Simulation summary

the reactant complex of the gas-phase reaction CoCp(CO) + B(OH)(OSiH3)2 → CoH(OB(OSiH3)2)Cp(CO), triplet; second reactant: a molecular model of boron's hydroxyl; surface modeled: silica; ωB97X-D3(BJ); H-O internuclear distance for the bond broken in going from reactants to products: 0.96 Å; Mayer bond order of the H–O bond broken in the reaction: 0.90; r(Co–H) for the bond made in the reaction: 4.80 Å; Mayer bond order for the cobalt–hydrogen bond established in the course of the reaction: 0.00; r(Co–O) for the bond made in the reaction: 4.18 Å; Mayer bond order for the cobalt–oxygen bond established in the course of the reaction: 0.00